## OH-terminated α-cristobalite SiO<sub>2</sub>(101) with 4.9 single Si-OH groups per nm², band of the O-H stretch of OH bonded to Si (one mode per cell) at the reacting site after the step Si-O-H* + HfCl4 → Si-O-HfCl3* + HCl (earlier: SiCl4 binds at O-H and loses Cl as HCl, then H2O replaces the grafted group's Cl with OH, releasing HCl (three times)), 1.6 nm² cell
r2SCAN+rVV10 results
remark: not checked against measurements; the product may have lower forms
IR band intensity per simulation cell (electric field along the surface normal): 41 km/mol

## pristine Ru(0001), band of the antisymmetric C-H stretch of CH2 bonded to C and three Ru (one mode per cell) at the reacting site after the step ZnEt* → Zn* + Et* (earlier: ZnEt2 dissociates at its bond to Et), 1.0 nm² cell
rev-vdW-DF2 results
remark: not checked against measurements; the product may have lower forms
IR band intensity per simulation cell (electric field along the surface normal): 0.0 km/mol

## otherwise H-covered Si(001)-2×1, band of the twist of SiH2 bonded to two Si (one mode per cell) at the reacting site before the step Cl* + H* → HCl(g) (with both atoms from the first of two neighbouring top atoms that aren't dimerised (SiH-Cl and SiH-H); each site atom also has an outer H), 2.4 nm² cell
r2SCAN+rVV10 results
remark: not checked against measurements
IR band intensity per simulation cell (electric field along the surface normal): 0.0 km/mol

## (-111)-oriented monoclinic HfO<sub>2</sub> with a bare surface, band of the skeletal bend at N bonded to two C and Hf (mixed with the Hf-N stretch of N bonded to two C and Hf; rock of CH3 bonded to N; the higher in wavenumber of 2 such; one mode per cell) at the reacting site after the step SiMe2(NMe2)2 → SiMe2(NMe2)* + NMe2*, 1.3 nm² cell
PBEsol results
remark: not checked against measurements; the product may have lower forms; rough, from few k-points
integrated IR absorption intensity per cell, summed over both in-plane polarisations: 0.9 km/mol

## β-Si<sub>3</sub>N<sub>4</sub>(0001) with 6.0 NH<sub>2</sub>/nm² and 6.0 NH/nm², band of the symmetric N-H stretch of NH2 bonded to Si (one mode per cell) at the reacting site after the step N-H* + HfBr4 → N-HfBr3* + HBr, 1.5 nm² cell
rev-vdW-DF2 results
remark: not checked against measurements; the product may have lower forms
IR band intensity per simulation cell (electric field along the surface normal): 1.5 km/mol

## a-InGaZnO<sub>4</sub> terminated by OH at an areal density of 6.9 nm⁻², band of the antisymmetric deformation of CH3 bonded to Si (4 modes per cell) at the reacting site after the step O-H* + O-SiMe2(NMe2)* → (O)2SiMe2* + HNMe2 (earlier: SiMe2(NMe2)2 binds at O-H and loses NMe2 as HNMe2), 1.2 nm² cell
PBEsol results
remark: not checked against measurements; one small patch, and a learned potential made the glass; the product may have lower forms; rough, from few k-points
integrated IR absorption intensity per cell, summed over both in-plane polarisations: 18 km/mol

## pristine Ge(100) in the p(2×2) asymmetric-dimer structure, band of the symmetric N-C stretch of CH3 bonded to N (one mode per cell) at the reacting site after the step SiMe3(NMe2) → SiMe3* + NMe2*, 1.3 nm² cell
rev-vdW-DF2 results
remark: not checked against measurements; the product may have lower forms
IR band intensity per simulation cell (electric field along the surface normal): 13 km/mol

## OH-terminated α-Al<sub>2</sub>O<sub>3</sub>(0001) with 15.3 bridging OH nm⁻², band of the Ru-C stretch of C bonded to O and Ru (mixed with the skeletal bend at C bonded to O and Ru; skeletal bend at Ru bonded to six C and O; one mode per cell) at the reacting site after the step Ru(chd)(CO)3 → Ru(chd)(CO)2* + CO (chd = 1,3-cyclohexadiene), 1.4 nm² cell
r2SCAN+rVV10 results
remark: not checked against measurements; the product may have lower forms
IR band intensity per simulation cell (electric field along the surface normal): 3.1 km/mol

## pristine Mo(110), band of the umbrella of CH3 bonded to Si (one mode per cell) at the reacting site before the step F* + SiMe3* → SiMe3F (earlier: SiMe3F dissociates at its bond to F), 1.1 nm² cell
rev-vdW-DF2 results
remark: not checked against measurements
IR band intensity per simulation cell (electric field along the surface normal): 1.3 km/mol